Sr₄As (space group Pm3̄m) (constrained to the Ba₄As lattice) was studied in r²SCAN (remark: doubtful), where its electron-phonon coupling strength λ equals 0.423 and its 300 K electron mean free path equals 2.938 nm.
NbW₂ (space group Cmmm) (constrained to the W₂Mo lattice) was studied in GGA-PBEsol, where its electron-phonon coupling strength λ equals 0.204 and its 300 K electron mean free path equals 23.93 nm.
B31 nickel monosilicide ((001) biaxial strain, ε = +4.5%) was studied in GGA-PBEsol, where its electron-phonon coupling strength λ equals 0.281 and its 300 K electron mean free path equals 11.51 nm.
MoZr₂Si₆ (space group C222) was studied in r²SCAN, where its electron-phonon coupling strength λ equals 0.285 and its 300 K electron mean free path equals 11.99 nm.
Within GGA-PBEsol, AlGa₃N₂P₂ (space group P3m1) (uniaxially strained by +0.75% along [112̄0]) (remark: doubtful) is found to have an electron-phonon coupling strength λ of 0.172 and a 300 K electron mean free path of 23.54 nm.
Hf₄CN₃ (space group Cmmm) was studied in GGA-PBEsol, where its electron-phonon coupling strength λ equals 0.523 and its 300 K electron mean free path equals 7.907 nm.
Within r²SCAN, AgAuMg₂ (space group Fm3̄m) (starting from the Fm-3m structure) is found to have an electron-phonon coupling strength λ of 0.275 and a 300 K electron mean free path of 22.07 nm.
Within r²SCAN, VSe (space group Pnma) (remark: doubtful) is found to have an electron-phonon coupling strength λ of 0.263 and a 300 K electron mean free path of 4.857 nm.